First-principles data

[rev-vdW-DF2] the reaction Si2Cl6* → 2 SiCl3* on Si-terminated C54-TiSi2(111) precovered with 5.1 I per nm², 1.36 nm² cell (remark: the surface itself rearranges; the barrier may be too low, as DFT didn't follow the whole path): length of the breaking Si-Si bond at the TS = 3.28 Å, magnitude of the imaginary vibrational wavenumber at the saddle point, slab kept rigid = 50 1/cm, transition-state net Bader charge of the adsorbate = -0.91 e, ZPVE correction to the forward barrier height = -0.07 eV
[rev-vdW-DF2] reaction Si3H8* → SiH3SiH2* + SiH3* on Si-terminated CoSi2(111) precovered with 3.4 acac per nm², 1.49 nm² cell, acac: acetylacetonate (remark: the layer has a lower arrangement that the search missed; the barrier may be too low, as DFT didn't follow the whole path): length of the breaking Si-Si bond at the TS = 2.89 Å, magnitude of the imaginary vibrational wavenumber at the saddle point, slab kept rigid = 157 1/cm, transition-state net Bader charge of the adsorbate = -0.36 e, ZPVE correction to the forward barrier height = -0.04 eV
[rev-vdW-DF2] Si₂Cl₆* → 2 SiCl₃* on Br-precovered, Si-terminated Mo₃Si(110) (5.9 Br nm⁻²), supercell area of 1.35 nm² (remark: the layer rearranges into a higher form than its reference, and a lower one may exist; a lower path may have been missed; further bonds break past the saddle): length of the breaking Si-Si bond at the TS = 2.74 Å, magnitude of the imaginary vibrational wavenumber at the saddle point, slab kept rigid = 65 1/cm, transition-state net Bader charge of the adsorbate = -0.51 e, ZPVE correction to the forward barrier height = -0.05 eV